Calculated properties

According to r2SCAN, Ca7La2Os in P2_1/m, monoclinic has a formation energy per atom of -0.03 eV atom⁻¹.
At the r2SCAN+rVV10 level, Ruddlesden–Popper Cs2SnI4 shows a formation energy per atom of -1.25 eV atom⁻¹.
According to vdW-DF-cx, CuI in Pm, monoclinic has a formation energy per atom of -0.07 eV atom⁻¹. Experiment gives CuI (marshite, F-43m) a formation enthalpy of -67.8 kJ/mol (298 K).
At the r2SCAN level, Ag3F8 in P2_1/c, monoclinic shows a formation energy per atom of -1.22 eV atom⁻¹.